Calculated properties

crystal  space group  theory  result
Ga2PtNiSr  P4/nmm, no. 129  r²SCAN  energy of formation -0.69 eV/atom
Al7GaCa2  P4mm, no. 99  r²SCAN  field gradient Vzz (Ga) -1.45 ×10²¹ V/m²; field gradient's asymmetry (Ga) 0.00; quadrupole coupling size (Ga) 5.99 MHz; highest NQR line (Ga) 2.99 MHz
PdNi3TiZrHfAs4  Pm, no. 6  r²SCAN  quadrupole coupling size (Zr) 18.0 MHz; highest NQR line (Zr) 5.35 MHz; field gradient Vzz (Ti) 3.12 ×10²¹ V/m²; field gradient's asymmetry (Ti) 0.90; quadrupole coupling size (Ti) 18.6 MHz; highest NQR line (Ti) 3.65 MHz
HfCoZn11  C2/m  r²SCAN  states at Fermi level with spin-orbit coupling 0.33 per eV per atom; cohesive energy with spin-orbit coupling 2.17 eV/atom
Al5Pt3Y2  Cmc21, no. 36  r²SCAN  plasma frequency 3.52 eV; rms Fermi velocity 4.60 ×10⁵ m/s; resistivity times mean free path 19.3 ×10⁻¹⁶ Ω m²; lowest plasma frequency 1.66 eV; highest plasma frequency 5.20 eV; resistivity times mean free path along best axis 9.28 ×10⁻¹⁶ Ω m²
BiPd3  Pmma, no. 51  r²SCAN  absorption of a small sphere in water (400 to 700 nm) 17 μm²/μm³; absorption of a small sphere in water (700 to 1350 nm) 4.2 μm²/μm³
MgRhP  P-62m  r²SCAN  states at the Fermi level per eV per atom of its element (Rh 4d) 0.41; states at the Fermi level per eV per atom of its element (P 3p) 0.22
Pd6Ba2As3  P-62m, no. 189  r²SCAN  wavelength (dip in reflectance) 560 nm; reflectance (dip in reflectance) 46 %
Rh4NbZr5  P4/mmm, no. 123  r²SCAN  wavelength (dip in reflectance) 450 nm; reflectance (dip in reflectance) 42 %
ZnPdBaGe2  I-4m2, no. 119  r²SCAN  interband ε2 (0.5 eV) 43; interband ε2 (0.75 eV) 21; interband ε2 (1 eV) 13; interband ε2 (1.25 eV) 8.4; interband ε2 (1.5 eV) 8.0; interband ε2 (2 eV) 17
V3NiRu4  I4/mmm  r²SCAN  mean Bader charge (V) 1.16 e; mean Bader charge (Ni) -0.11 e; mean Bader charge (Ru) -0.84 e
MgBrCl  C2/m, no. 12  r2SCAN+rVV10  energy above hull 4 meV/atom; cohesive energy 3.50 eV/atom; density 3.17 g/cm³
FeZr3N  Cmcm, no. 63  r²SCAN  electrons per atom (filled shells, Zr 4d) 2.9; band centre from the Fermi level (filled shells, Zr 4d) -2.02 eV; electrons per atom (filled shells, Fe 3d) 6.8; band centre from the Fermi level (filled shells, Fe 3d) -2.05 eV; electrons per atom (filled shells, N 2p) 4.1; band centre from the Fermi level (filled shells, N 2p) -4.63 eV
Pa2O2Se  P-3m1  r²SCAN  permittivity at 633 nm (ε1) -3.3; permittivity at 633 nm (ε2) 8.9
Ni9GaAs2  P4/mmm  r²SCAN  nearest neighbours (Ni–As) 2.46 Å; nearest neighbours (Ni–Ni) 2.48 Å; nearest neighbours (Ni–Ga) 2.50 Å
Fe5Cr(PO4)6  R3  r2SCAN+U  bulk modulus 157 GPa
Bi2RhMg  P-3m1, no. 164  r²SCAN  volume 24.0 Å³/atom
Pt6RhTi2  C2/m, no. 12  r²SCAN  states at the Fermi level per eV per atom of its element (Ti 3d) 0.75; states at the Fermi level per eV per atom of its element (Rh 4d) 0.86; states at the Fermi level per eV per atom of its element (Pt 5d) 0.52
CsInP  C2/m  r2SCAN + SOC  r2SCAN gap with the coupling 0.91 eV
K2PtN3O6Cl3  P21/m, no. 11  r²SCAN  mean Bader charge (K) 0.90 e; mean Bader charge (Pt) 1.14 e; mean Bader charge (N) 0.53 e; mean Bader charge (Cl) -0.53 e; mean Bader charge (O) -0.49 e
Fe8NbTi3  R3m, no. 160  r²SCAN  site moments (Nb) -0.68 μB
NbMgBa2O6  Fm-3m, no. 225  r²SCAN  reflectance (450 nm) 11 %; reflectance (550 nm) 9 %; reflectance (633 nm) 7 %; reflectance (650 nm) 6 %
ULiI6  C2, no. 5  r2SCAN+rVV10  energy of formation -1.02 eV/atom
Y4Ir3Pd  P4/mmm  r²SCAN  interband ε2 (0.5 eV) 75; interband ε2 (0.75 eV) 59; interband ε2 (1 eV) 41; interband ε2 (1.25 eV) 27; interband ε2 (1.5 eV) 19; interband ε2 (2 eV) 9.6